Formula  Case  Method  Remark  Activation barrier from the separately adsorbed reactants [eV]
elementary step CH2CH* + O* → C2H2* + OH* on Pt(111)  -  rev-vdW-DF2  this method missed its lab check  1.21
the reaction BF* + H* → HF* + B* on Mo(110)  -  r²SCAN+rVV10//rev-vdW-DF2  the same calculation in rev-vdW-DF2 missed its lab check; only an estimate, as no saddle converged  2.69
reaction Ru(acac)3* + H* → Ru(acac)2* + Hacac* on Ru(10-15)  Hacac: acetylacetone (enol), acac: acetylacetonate  RPBE//rev-vdW-DF2  a lower path, on which other bonds change too, may exist; the barrier may be far too high, as the path may not begin at the reactant's lowest pose; only an estimate, as no saddle converged  2.12
the reaction SiCl* + H* → HCl* + Si* on Si-terminated Mo3Si(110)  -  RPBE//rev-vdW-DF2  only an estimate, as no saddle converged  1.30
*AlI2 + *CuI → *AlI3 + *Cu on Al-terminated θ-phase CuAl2(001)  -  optB88-vdW//rev-vdW-DF2  the same calculation in rev-vdW-DF2 missed its lab check; the saddle is only one stage's, and another may be higher; DFT didn't follow the whole path  0.52
Al(CH3)3* + IrF6* → Al(CH3)3F* + IrF5* on IrAl(110) (Al/Ir termination)  -  RPBE//rev-vdW-DF2  a bond is so stretched that an adsorbate may be little more than its pieces; the surface itself rearranges; the barrier may be far too high, as the path may not begin at the reactant's lowest pose; only an estimate, as no saddle converged  0.83
elementary step CH3CH2C(O)CHCCHC* + O* → CH3CH2C(O)CHCCC* + OH* on Ir(211)  -  r²SCAN+rVV10//rev-vdW-DF2  the same calculation in rev-vdW-DF2 missed its lab check  2.38
MoF6 + SiI3 → MoF5 + SiFI3 reaction with all species adsorbed on the Si-terminated (112) surface of the tetragonal phase of MoSi2  -  r²SCAN+rVV10//rev-vdW-DF2  the same calculation in rev-vdW-DF2 missed its lab check; only an estimate, as no saddle converged; further bonds break past the saddle  1.49
MoCl* + H* → Mo* + HCl* on an Si-terminated Mo5Si3(110) slab  -  RPBE//rev-vdW-DF2  the saddle is mainly another motion than the bond's breaking  2.39
the reaction CH2CHCH2* + O* → CH2CHCH* + OH* on Ni(111)  -  optB88-vdW//rev-vdW-DF2  the same calculation in rev-vdW-DF2 missed its lab check  1.28
elementary step CH2CH(CH2)O* + O* → CH2CH(CH)O* + OH* on Rh(211)  -  rev-vdW-DF2  this method missed its lab check  1.18
ScBr3* + AlH2* → AlH2Br* + ScBr2* on Al3Sc(111) (Al/Sc termination)  -  optB88-vdW//rev-vdW-DF2  the same calculation in rev-vdW-DF2 missed its lab check  1.54